First-principles data

| Formula | Symmetry | Case | Functional | Remark | Gallium-69 contact hyperfine constant [MHz] | ⁶⁹Ga anisotropic hyperfine parameter b (A∥ = a + 2b) [MHz] |
|---|---|---|---|---|---|---|
| wurtzite GaN | P6$_{3}$mc | Si$_\text{Ga}$-Cd$_\text{Ga}$ associate, charge +1, spin 1/2, about C1 symmetry, nucleus: Ga with 4 N at 1.92 to 1.99 Å, 1.95 Å from the atom with the most spin | PBEsol on HSE06 geometries | the isotropic part lacks core polarization | -46.7 | 1.56 |